Crystal, Symmetry, System, Theory, Result
1T-Sc2CCl2, -, -, r²SCAN, density 3.06 g/cm3; energy relative to the most stable decomposition products -61 meV per atom; atomisation energy per atom 5.48 eV/atom
Al3Ba, "I41/amd, tetragonal", -, r²SCAN, density 3.46 g/cm3; energy relative to the most stable decomposition products 32 meV per atom; atomisation energy per atom 3.46 eV/atom; density of states at the Fermi energy 0.41 per eV per atom
MgCaSi, "I4/mmm, tetragonal", -, r²SCAN, density 2.19 g/cm3; atomisation energy per atom 3.16 eV/atom; density of states at the Fermi energy 0.759 per eV per atom
ReMoW2C4, "P3m1, trigonal", -, r²SCAN, density 14.10 g/cm3; energy relative to the most stable decomposition products 35 meV per atom; atomisation energy per atom 7.54 eV/atom; density of states at the Fermi energy 0.16 per eV per atom
TlLa3, "Pm-3m, cubic", -, PBE, density 7.86 g/cm3; energy relative to the most stable decomposition products -6 meV per atom; atomisation energy per atom 3.92 eV/atom; density of states at the Fermi energy 1.74 per eV per atom
ThDy2CaS6, "P21/m, monoclinic", -, r²SCAN, density 5.80 g/cm3; energy relative to the most stable decomposition products 42 meV per atom
Bi2YCs3, "Ibam, orthorhombic", -, r2SCAN+rVV10, density 4.89 g/cm3; energy relative to the most stable decomposition products 10 meV per atom; atomisation energy per atom 2.69 eV/atom
LaBi2, Pnnm, no spin, r²SCAN, density 9.43 g/cm3; atomisation energy per atom 3.69 eV/atom; density of states at the Fermi energy 0.437 per eV per atom